DFT results

Compound & System & Theory & Remark & Work function with the adsorbate [eV] \\
\hline
pristine W(110) & intact adsorbed HfCp(NMe2)3, coverage 0.88 per nm² & r²SCAN on r²SCAN+rVV10 geometries & - & 3.09 \\
O(2×2)/Ru(0001) surface with hcp-site O at 1/4 ML coverage & intact adsorbed HfBr4, coverage 0.99 per nm² & r²SCAN on r²SCAN+rVV10 geometries & partly dissociated, with a bond stretched by over 18%; a bond of the surface opens & 5.33 \\
TiN(111), with a full layer of NH in the places of the next N & adsorbed product of the step N-H* + MoO2Cl2 → N-MoO2Cl* + HCl, coverage 1.08 per nm² & r²SCAN on r²SCAN+rVV10 geometries & an idealized termination; the product may have lower forms & 4.25 \\
pristine Cu(111) & reacted GeCl2 (split into Ge (on Cu) and 2 × Cl (on Cu)), coverage 1.14 per nm² & r²SCAN on r²SCAN+rVV10 geometries & other products may be lower & 5.04 \\